Ti2Si5 (Pmma) by r2SCAN → mean atomic volume 15.0 A^3/atom
Cu2MnTiO6 (Ibca) by r²SCAN+U → mean atomic volume 10.1 A^3/atom
FeSi3P5 (#1) by r²SCAN+rVV10 → mean atomic volume 16.8 A^3/atom
RuHfZnO6 (#13) by r2SCAN → mean atomic volume 11.2 A^3/atom
MnMgO2 (#122) by r²SCAN+U → mean atomic volume 12.5 A^3/atom
CrMnAlSi3 (Amm2) by r2SCAN → mean atomic volume 11.7 A^3/atom
Li5B7H26 (#14) by r2SCAN → mean atomic volume 8.2 A^3/atom
InCa3SbTe3 (#221) by r²SCAN+rVV10 → mean atomic volume 31.2 A^3/atom
Ca7La2Sm2O9 (I4/mmm) by r2SCAN → mean atomic volume 16.3 A^3/atom
TaSnCu2Te5 (#81) by r²SCAN+rVV10 → mean atomic volume 29.3 A^3/atom
SnAlPtRhHf2Li2 (#160) by r2SCAN → mean atomic volume 16.0 A^3/atom
GaCo6Ge (#225) by r2SCAN → mean atomic volume 11.6 A^3/atom